Formula	Case	Method	Remark	Smallest bonded Ge–Ge distance [Å]	Longest Ge–Ge bond length [Å]	Germanium–silicon bond distance to the adsorbate [Å]
bare Ge(100), with buckled dimers (p(2×2))	surface Ge atom (bonded to 3 Ge, and to Si of the adsorbate; 0.3 Å below the adsorbate-free surface's top heavy atom; one of 3 alike) beside the adsorbed product of the step SiCl3* → SiCl2* + Cl* (earlier: Si2Cl6 dissociates at its bond to SiCl3; SiCl3 = trichlorosilyl), coverage 0.78 per nm²	r2SCAN+rVV10	the product may have lower forms	2.47	2.58	2.49